At the r2SCAN + Boltzmann transport level, half-Heusler MgCuSn (remark: this method missed its lab check) shows a phonon-limited resistivity at 295 K of 5.77 μΩ cm, a phonon-limited resistivity at 373 K of 7.43 μΩ cm and a phonon-limited resistivity at 673 K of 13.7 μΩ cm. At the RPBE + Boltzmann transport with electron-phonon scattering level, L12 VRh3 (remark: the same calculation in r2SCAN missed its lab check) shows a phonon-limited resistivity at 295 K of 12.0 μΩ cm and an electron mean free path at 295 K, as ρλ over the phonon-limited resistivity of 7.77 nm. According to RPBE + Boltzmann transport with electron-phonon scattering, ScCu2 (space group No. 139) (remark: the same calculation in r2SCAN missed its lab check) has a phonon-limited resistivity at 295 K (along a) of 11.9 μΩ cm, a phonon-limited resistivity at 295 K (along c) of 12.8 μΩ cm, a phonon-limited resistivity at 295 K (from the conductivity's mean over directions) of 12.2 μΩ cm and an electron mean free path at 295 K, as ρλ over the phonon-limited resistivity of 11.6 nm. At the PBEsol + Boltzmann transport with electron-phonon scattering level, ScAu2 (space group No. 139) (remark: the same calculation in r2SCAN missed its lab check) shows a phonon-limited resistivity at 295 K (along a) of 9.00 μΩ cm, a phonon-limited resistivity at 295 K (along c) of 10.7 μΩ cm, a phonon-limited resistivity at 295 K (from the conductivity's mean over directions) of 9.52 μΩ cm and an electron mean free path at 295 K, as ρλ over the phonon-limited resistivity of 16.7 nm.